DFT results

We ran HISS on Pd$_{5}$Pt$_{3}$Si$_{4}$ (palladium platinum silicide) [I$\bar{4}$2m, #121] and found that its density of states within about 0.4 eV of the Fermi energy is 0.248 states/eV per atom and its max. Γ phonon freq. (computed cell) is 416.7 cm-1. When CuBC$_{4}$N$_{4}$ [P$\bar{4}$3m, #215] is calculated with BLYP, the static dielectric constant κ is 3.2.